Task: estimate the DFT-r2SCAN result for K2RbTlI4 in P2/m, monoclinic.
Answer: density 3.959 g/cm³, mean distance to the nearest neighbour 3.552 Å, lattice constant a 8.759 Å, lattice constant b 5.058 Å, lattice constant c 8.789 Å and β of the conventional cell 109.4 °

Task: estimate the DFT-r2SCAN result for BaCa2ZnO4 in Cmmm.
Answer: density 5.017 g/cm³, mean distance to the nearest neighbour 2.349 Å, lattice constant a 6.822 Å, lattice constant b 9.981 Å, lattice constant c 3.372 Å and mean distance from Ca to its 6 nearest neighbours 2.437 Å

Q: What does DFT-PBEsol give for ordered Ge0.8Si0.2 in I4/mmm, tetragonal?
A: The density is 5.832 g/cm³, the mean distance to the nearest neighbour is 2.643 Å, the lattice constant a is 7.237 Å, the lattice constant c is 3.464 Å and the mean distance from the Ge site to its 12 nearest neighbours is 3.047 Å.

Q: What does DFT-r2SCAN give for Ba2IrH5 in I4mm, tetragonal (remark: doubtful: two programs disagree under PBEsol)?
A: The density is 5.993 g/cm³.